formula, theory, remark, low-frequency dielectric constant
40.8In₂O₃–50.7SnO₂–8.5WO₃ glass (mol%), r2SCAN, a learned potential made the glass, 15.9
Sb₄₈As₁₀Te₂₇Se₁₅ glass, r2SCAN, a learned potential made the glass, 38.5
73.4HfO₂–15.8La₂O₃–10.8Al₂O₃ glass (mol%), r2SCAN, a learned potential made the glass, 18.5
68.1SiO₂–25.5ZnO–6.4P₂O₅ glass (mol%), r2SCAN, a learned potential made the glass, 5.18
Ge₁₁Sb₁₁S₇₈ glass, r2SCAN, a learned potential made the glass, 7.13
amorphous Zn80Ga20 oxide, r2SCAN, a learned potential made the glass, 11.8
Ge₃₄Se₄₁Te₂₅ glass, r2SCAN, a learned potential made the glass, 15.3
52SiO₂–39SrO–9ZnO glass (mol%), r2SCAN, a learned potential made the glass, 9.04
Si₉₁C₉ glass (2.246 g/cm3), r2SCAN, a learned potential made the glass, 16.5
47.5HfO₂–16.9La₂O₃–27.5SiO₂–8.1Ta₂O₅ glass (mol%), r2SCAN, a learned potential made the glass, 16.3
9.9Nb₂O₅–6.4Al₂O₃–83.7TeO₂ glass (mol%), r2SCAN, a learned potential made the glass, 20.0
Ge₃₃Te₄₉S₁₈ glass, r2SCAN, a learned potential made the glass, 21.6
Ge₃₇Sn₁₃Te₂₉Se₂₁ glass, r2SCAN, a learned potential made the glass, 33.4
Si₂₆Se₇₄ glass, r2SCAN, a learned potential made the glass, 5.83
13.4Ta₂O₅–2.9Nb₂O₅–83.7TeO₂ glass (mol%), r2SCAN, a learned potential made the glass, 24.2
19.5Al₂O₃–37.6HfO₂–14.8Y₂O₃–28.2ZrO₂ glass (mol%), r2SCAN, a learned potential made the glass, 17.7
amorphous Si20In12Te68, r2SCAN, a learned potential made the glass, 16.1
69HfO₂–31TiO₂ glass (mol%), r2SCAN, a learned potential made the glass, 20.8
49.3In₂O₃–34.3SnO₂–16.4ZrO₂ glass (mol%), r2SCAN, a learned potential made the glass, 17.6
amorphous Ga64In36 oxide, r2SCAN, a learned potential made the glass, 13.0
Ge₄₄As₁₆In₉Se₃₁ glass, r2SCAN, a learned potential made the glass, 21.9
35.1Ga₂O₃–39.2SnO₂–25.7SiO₂ glass (mol%), r2SCAN, a learned potential made the glass, 10.2
amorphous Y60Si40 oxide, r2SCAN, a learned potential made the glass, 13.0
74.6SnO₂–8.1Ga₂O₃–11.9SiO₂–5.4GeO₂ glass (mol%), r2SCAN, a learned potential made the glass, 12.4
Si₀.₄₈Al₀.₃₇Zr₀.₁₅O₁.₀₄₄N₀.₅₁₄ glass, r2SCAN, a learned potential made the glass, 9.10
50TiO₂–50ZrO₂ glass (mol%), r2SCAN, a learned potential made the glass, 26.9
62.1SiO₂–25.5Al₂O₃–12.4Y₂O₃ glass (mol%), r2SCAN, a learned potential made the glass, 7.16
amorphous Al76Lu16Y8 oxide, r2SCAN, a learned potential made the glass, 10.7
Si₀.₇₅Y₀.₂₅O₀.₃₄₁N₁.₀₂₃ glass, r2SCAN, a learned potential made the glass, 11.3
Si₁₄Ge₅Se₈₁ glass, r2SCAN, a learned potential made the glass, 6.81
49.7HfO₂–13Al₂O₃–20.3SiO₂–16.9ZrO₂ glass (mol%), r2SCAN, a learned potential made the glass, 13.4
Si₁₇Te₈₃ glass, r2SCAN, a learned potential made the glass, 22.1